crystal	system	method	remark	log10 of the uptake rate on W(110) over that on SiO2 (150 °C)	log10 of the uptake rate on W(110) over that on SiO2 (250 °C)	log10 of the uptake rate on W(110) over that on SiO2 (350 °C)
bare W(110) vs. a-SiO2 (4.1 OH/nm²)	initial uptake of tetrakis(dimethylamido)zirconium after the inhibitor aniline (100 Pa; a full layer wherever it stays), precursor supplied at 10 Pa	transition-state theory on rev-vdW-DF2//r2SCAN+rVV10 (no better than guessing on published processes)	this method missed its lab check on sticking probabilities; first steps on ideal surfaces, not a film's selectivity; one patch of a glass that a learned potential made; the slab has a lower form; this approach missed its lab check on selectivity; uptake on SiO2 may be too high; uptake on W(110) is rough	-6.3	-7.2	-7.8